DFT results

[r2SCAN, for the best-conducting or the mean polarisation] orthorhombic Y4SnTe3 [Cmmm, No. 65] (remark: above a zero of ε1 at 1.27 eV that is too damped to count): lowest plasmon energy for the most conductive or the average polarisation = 15.55 eV
[r2SCAN+U, with HSE06's ε∞] Mn3WO6 [R-3]: maximum phonon frequency ω_max at Γ (with NAC) = 806 cm-1, static birefringence Δn(0) = 1.35
[PBEsol, with HSE06's band energies] tetragonal MgAl2GeN4 [I-42m, No. 121]: weighted electron mobility μ(m*_DOS/me)^(3/2) = 260 cm2/V·s, c-axis electron mobility = 340 cm2/V·s
[Kwant, on bands from HSE06 with spin-orbit coupling] tetragonal ordered Mg0.5Zn0.5S [P-4m2, No. 115] (remark: or less): forward-bias peak tunneling current = -6 log₁₀ of A/cm²
[DFT (r2SCAN)] cubic silver metaniobate: E_form = -2.06 eV per atom
[DFT (r2SCAN)] monoclinic Ca3YPt4 [Pm, No. 6]: E_form = -1.07 eV per atom
[hybrid DFT (HSE06)] orthorhombic Ho2AgO4 [Cmce, No. 64] (remark: 4f levels left out): calculated minimum vertical gap between the valence and conduction bands = 1.56 eV
[DFT (r2SCAN)] cubic BiMg2O4 [Fd-3m, No. 227]: net spin moment = 0.00 Bohr magnetons per atom
[strained cells' stresses (r2SCAN+rVV10)] orthorhombic HgZn2Se3 [Imm2, No. 44], temperature: 600, bands: hse06, carriers: electrons, doping: 19: longitudinal elastic stiffness given to AMSET = 93 GPa
[hybrid DFT (HSE06)] trigonal BaGaIO6 [P312, No. 149]: calculated bandgap = 4.60 eV
[Meep, on r2SCAN+rVV10] rhombohedral PTeSe3 [R3m, No. 160]: wire grid polarizer contrast ratio at 193 nm = 1.0 dB, 193 nm transmittance as a wire-grid polarizer = 14 %
[r2SCAN+rVV10] rock-salt titanium(III) nitride, (100) face: WF = 2.81 eV [measured: TiN (Fm-3m): work function 3.74 eV]
[DFT (r2SCAN)] orthorhombic RhPdB [Fdd2, No. 43], (010) face: WF = 5.20 eV
[r2SCAN+rVV10] LiGaPo2 [I-42d]: D_calc = 6.34 g/cc, energy relative to the most stable decomposition products = 18 meV atom⁻¹, cohesive energy per atom = 2.87 eV per atom
[hybrid DFT (HSE06)] Ba2PbO3 [P21/c]: calculated bandgap = 3.51 eV
[self-consistent phonons (a learned potential corrected by r2SCAN, on DFT's structure as the potential relaxed it when warm)] rhombohedral MgSn(CO3)2 [R-3, No. 148], temperature: 300: minimum static SCPH frequency in the supercell at 300 K with a machine-learned potential corrected to r2SCAN = 29 cm-1, static ω of the softest cell-doubling phonon (T = 300 K, SCPH, r²SCAN-corrected ML potential) = 29 cm-1, static frequency of the lowest Γ-point optical phonon at 300 K from SCPH with an r2SCAN-corrected potential = 82 cm-1, lowest optical phonon frequency at q = 0 in the static limit, if the mode is polar, at 300 K from SCPH with a machine-learned potential corrected to r2SCAN = 82 cm-1, degree of anharmonicity at 300 K with zero-point vibrations included (SCPH, ML potential corrected to r2SCAN) = 0.25, SCPH volume V at T = 300 K with an interatomic potential corrected to the r2SCAN level = 11.59 Å^3/atom
[DFT (r2SCAN)] trigonal ordered Mg0.2Zn0.8S [P3m1, No. 156]: shear modulus = 31 GPa, elastic modulus = 81 GPa
[DFT (r2SCAN)] tetragonal Cr5B3 [I4/mcm, No. 140]: E_form = -0.28 eV per atom [measured: formation enthalpy -248.9 kJ/mol (tetragonal, 298 K)]
[hybrid DFT (HSE06)] tetragonal ordered Mg0.25Zn0.75Te [I-42m, No. 121]: HSE06 BTE lattice thermal conductivity κL in the best-conducting direction at 300 K = 12.80 W/m·K
[Boltzmann equation in r2SCAN+rVV10] tetragonal CdAs2 (cadmium diarsenide) [I4122, No. 98]: r2SCAN BTE coherent share of κ_lat at 300 K = 3.00 %, ratio of κL in the most conductive direction to that in the least conductive at 300 K (Boltzmann transport, r²SCAN) = 2.03, smallest eigenvalue of the κL tensor at 300 K (r2SCAN-BTE) = 2.72 W/m·K, average phonon broadening relative to mode frequency at 300 K from the BTE with the r2SCAN functional = 1.80 %, average lattice thermal conductivity at 300 K (r2SCAN+rVV10) = 3.6 W/m·K
[r2SCAN+U] rhombohedral Ni2Mn3O8 [R-3m, No. 166]: site magnetic moment (max.) = 2.62 μ_B, saturation magnetic polarisation Js = 0.00 T, FM stabilisation energy against the most favourable competing order = -35 meV per magnetic atom
[r2SCAN+U] PbCu2O2 [C2/c]: four-phonon contribution to the total scattering rate of heat-carrying phonons at 300 K (BTE, r2SCAN+U) = 24.3 %
[r2SCAN+rVV10] monoclinic Li2SiS3 [Cc, No. 9], (110) face, another cut: surface energy σ = 0.56 J/m²
[r2SCAN+rVV10] triclinic InSiS3 [P1, No. 1]: E_form = -0.71 eV per atom
[HSEsol] tetragonal MgGeP2 (magnesium germanium diphosphide) [I-42d, No. 122]: calculated minimum vertical gap between the valence and conduction bands = 1.94 eV, D_calc = 3.05 g/cc, energy relative to the most stable decomposition products = 16 meV atom⁻¹ [measured: MgGeP2 (sphalerite, F-43m): band gap 2.0 eV, density 2.92 g/cm³ (298 K, X-ray)]
[DFT (r2SCAN)] Ag2ZnSiSe4 [Pc], (010) surface: VBM depth below vacuum = 5.87 eV
[Meep, on r2SCAN with the gap of HSE06] rhombohedral ZnS (zinc monosulfide) [R3m, No. 160]: metalens zone efficiency at 532 nm = 50.9 %
[DFT (r2SCAN)] hexagonal HfMn6Sn6 [P6/mmm, No. 191], (20-21) face: surface energy σ = 1.00 J/m²
[DFT (r2SCAN)] tetragonal Ba2La2Cu2Ti2O11 [P4/mmm, No. 123]: calculated minimum vertical gap between the valence and conduction bands = 1.15 eV
[r2SCAN+rVV10] orthorhombic Ac3AlS6 [Cmc21, No. 36]: calculated bandgap = 2.81 eV
[r2SCAN+rVV10] tetragonal Ti5Te4 [I4/m, No. 87]: compression modulus = 35 GPa
[optB86b-vdW] 1T-TiTe2 [P-3m1]: net spin moment = 0.00 Bohr magnetons per atom